crystal & symmetry & system & theory & remark & result \\
\hline
C₃H₃BrN₂O₃ & P2₁/m & under biaxial strain of +0.5% in the (001) plane & HISS & doubtful & directionally averaged hole effective mass (harmonic mean) 2.632 m_e \\
C₂₀Cl₁₄N₄ & P1̄ & pressure: 3 GPa & DFT (LDA) & - & directionally averaged hole effective mass (harmonic mean) 2.938 m_e \\
Rb₂MgIBr₃ & Immm & - & HLE17 & doubtful & directionally averaged hole effective mass (harmonic mean) 1.409 m_e \\
LiLuNiSi & F4̄3m & - & EV93 & - & directionally averaged hole effective mass (harmonic mean) 0.317 m_e \\
CsSbTe₂ & R3m & +1.2% shear, axes [0001] and [112̄0] & DFT-HSE06 & doubtful & directionally averaged hole effective mass (harmonic mean) 1.313 m_e \\
YInSe₃ & R3m & - & r2SCAN+D3(BJ) & - & directionally averaged hole effective mass (harmonic mean) 0.559 m_e; Hill-averaged shear modulus G_H 18.70 GPa; Hill Young's modulus E_H 47.67 GPa; C11 81.48 GPa; C12 27.67 GPa \\
C₄H₉NO₂Se & P1̄ & +1% strain applied along the [010] axis & rVV10 & doubtful & directionally averaged hole effective mass (harmonic mean) 2.413 m_e \\
CuPt-ordered GaP₀.₅As₀.₅ & - & pressure: 0.5 GPa & DFT-PBEsol & - & directionally averaged hole effective mass (harmonic mean) 0.144 m_e \\